First-principles data

NiPO4 [Cmcm]
functional: r2SCAN
mean local plus induced spin moment per Ni atom: 2.74 μB